First-principles data

rev-vdW-DF2 gives the reaction Ni(iPr-amd)2* + H* → Ni(iPr-amd)* + HiPr-amd* on Ni/Si-terminated NiSi(111) precovered with 2.6 H per nm² (1.54 nm² cell, HiPr-amd: N,N'-diisopropylacetamidine, iPr-amd: N,N'-diisopropylacetamidinate) (remark: a lower path may have been missed) a ΔZPE‡ (forward) of -0.07 eV.
r²SCAN predicts that oxygen vacancy near the interface of germanium (001) with SiO2 (0.5 Å into the amorphous SiO2 from interface 1, total charge 0, reaction: Si-Ge + H2 → Si-H + H-Ge) (remark: one path at one site in one model; an end point may not be fully relaxed; may include a change elsewhere in the stack; more than one step, with one saddle converged; the path dips below its start; the reactants have a lower arrangement; only H's modes are counted; not checked against measurements) has a forward-barrier shift from zero-point motion with hydrogen of -0.043 eV, a zero-point vibrational energy (ZPVE) correction to the forward barrier height, deuterium case of -0.031 eV, a ZPVE correction to the reverse reaction barrier with H of -0.053 eV, a ΔZPE‡_rev (D) of -0.037 eV, a ZPE correction to the reaction energy (H) of 0.009 eV and a zero-point energy correction to the reaction energy, with deuterium of 0.007 eV.
r²SCAN predicts that a Si dangling bond back-bonded to three Si atoms near the HfSiO4/Si(001) interface (0.6 Å into the Si from interface 1, the upper (001) face of Si against HfSiO4, total charge 0, reaction: among the atoms of Si• + HCl, a step that breaks Cl-H and forms Si-H) (remark: one path at one site in one model; a more direct path may be much lower; only H's modes are counted; not checked against measurements) has a forward-barrier shift from zero-point motion with hydrogen of -0.076 eV, a zero-point vibrational energy (ZPVE) correction to the forward barrier height, deuterium case of -0.054 eV, a ZPVE correction to the reverse reaction barrier with H of -0.106 eV, a ΔZPE‡_rev (D) of -0.075 eV, a ZPE correction to the reaction energy (H) of 0.030 eV and a zero-point energy correction to the reaction energy, with deuterium of 0.021 eV.
r²SCAN gives a Ge dangling bond backed by two Si and one Ge near the interface of SiO2 on relaxed Si0.25Ge0.75(001) (0.9 Å into the Si0.25Ge0.75 from interface 1, total charge 0, reaction: Ge-H → H in one of that atom's back bonds) (remark: one path at one site in one model; the products have a lower arrangement; only H's modes are counted, with one too many at the saddle; the same calculation in HSE06 missed its lab check) a forward-barrier shift from zero-point motion with hydrogen of -0.035 eV, a zero-point vibrational energy (ZPVE) correction to the forward barrier height, deuterium case of -0.025 eV, a ZPVE correction to the reverse reaction barrier with H of 0.000 eV, a ΔZPE‡_rev (D) of 0.000 eV, a ZPE correction to the reaction energy (H) of -0.036 eV and a zero-point energy correction to the reaction energy, with deuterium of -0.025 eV.